When SnS-type Janus monolayer SiGeTe₂ having Si–Te atoms on the top face and Ge–Te atoms on the bottom face (uniform switching path, fixed lattice constants, at the barrier top) is calculated with r²SCAN+rVV10 (remark: not checked against measurements), the shortest Ge-Te distance (Ge with 5 neighbors) is 2.68 Å, the longest Ge-Te distance (Ge with 5 neighbors) is 3.18 Å, the shortest Si-Te distance (Si with 5 neighbors) is 2.62 Å and the longest Si-Te distance (Si with 5 neighbors) is 3.24 Å.